According to DFT-PBEsol, a neutral Nb-on-Ta antisite (site 2 of 3) in orthorhombic Ta₆NbWC₈ (Immm) (periodic cell with 32 atoms) has a density of states within about 0.4 eV of the Fermi level of 0.340 states/eV per atom.
At the DFT-r2SCAN level, the tetragonal SrCa₃Zn₂(110) surface (P4mm) (10.5 Å thick film) shows a work function of 2.9 eV.
According to DFT-HSE06, orthorhombic NbPdSi (Pnma) has a density of states within about 0.4 eV of the Fermi level of 0.419 states/eV per atom.
At the TM level, orthorhombic La₂PtPdP₂ (Amm2) shows a calculated band gap of 0.0 eV.
At the DFT-HSE06 level, the tetragonal HfTa₂Ge₂(100) surface (P4/mbm) (6.9 Å thick film) shows a work function of 4.5 eV.
According to HISS, the (100) surface of TaMo (C2/m) (11.9 Å film) (remark: doubtful) has a density of states within about 0.2 eV of the Fermi level of 0.460 states/eV per atom.
At the DFT-HSE06 level, the tetragonal Co₂Ni(001) surface (I4₁/amd) (15.5 Å thick film) shows a calculated band gap of 0.0 eV.
At the DFT-HSE06 level, Sr incorporated on the Ba sublattice in orthorhombic BaPdAuGe₂ (Cmme) (on 1 of 6 sublattice sites) shows a substitution energy of -0.1 eV.